Calculated properties

With a mean-field microkinetic model on rev-vdW-DF2 (worse than guessing on published processes), we obtain for thermal Ni ALD on Ni(111) (Ni(acac)2 + O$_{2}$) (doses: 10 Pa for 2 s then 100 Pa for 10 s, with 5 s purges, acac: acetylacetonate) (remark: this model missed its lab check; the growth of metal is probably false, as such processes give oxides; may miss an oxide, with no Hubbard U; the model has no sink for the precursor's carbon, so any that stays limits growth; saturation is unsure, as dense layers rebuild the surface; rests on which adsorbates are assumed to crowd each other; the precursor may go on decomposing, so the real window may end far lower; the film may be impure) a lowest temperature of the ALD window (scanned from 50 to 400 °C) of 175 °C.
Calculations on thermal Ir ALD on Ir(100) (Ir(acac)3 + NH$_{3}$) (doses: 10 Pa for 2 s then 100 Pa for 10 s, with 5 s purges, acac: acetylacetonate) with a mean-field microkinetic model on optB88-vdW//rev-vdW-DF2 (worse than guessing on published processes) (remark: this model missed its lab check; the model has no sink for the precursor's carbon, so any that stays limits growth; saturation is unsure, as dense layers rebuild the surface) yield a lowest temperature of the ALD window (scanned from 50 to 400 °C) of 350 °C.